DFT results

At the ωB97X-D3(BJ) level, gaseous Sc(OH)Cl2 shows a dipole moment of 3.18 D.

At the ωB97X-D3(BJ) level, gaseous Sc(SiBrF2)Br2 (remark: a species has a lower isomer) shows a dipole moment of 0.89 D.

According to ωB97X-D3(BJ), gaseous IrBr(CO)2 has a dipole moment of 1.43 D.

According to ωB97X-D3(BJ), gaseous B(CH3)(OH)2 has a dipole moment of 1.54 D.

According to ωB97X-D3(BJ), gaseous Ni(Me-amd)(HCOO) (Me-amd: N,N'-dimethylacetamidinate) (remark: spin-contaminated) has a dipole moment of 3.42 D.

At the ωB97X-D3(BJ) level, gaseous Hf(Si(OSiH3)3)(CH3O)3 shows a dipole moment of 4.46 D.

At the ωB97X-D3(BJ) level, gaseous Mo(CH3C(O)O)F5 shows a dipole moment of 2.90 D.

According to ωB97X-D3(BJ), gaseous Zr(CH3C(O)O)Cl3 has a dipole moment of 4.64 D.

According to ωB97X-D3(BJ), gaseous Mo((CH3)3CNH)((CH3)3CN)(OH)Cl2 has a dipole moment of 3.96 D.

At the ωB97X-D3(BJ) level, gaseous MgCpCl shows a dipole moment of 3.10 D.

According to ωB97M-V without VV10//ωB97X-D3(BJ), gaseous TeCl(NEt2) (name: chloro(diethylamido)tellurium) has a dipole moment of 2.65 D.

According to ωB97X-D3(BJ), gaseous Ru(cyclo[CHCHCHCHN])(Si(OH)3) has a dipole moment of 1.39 D.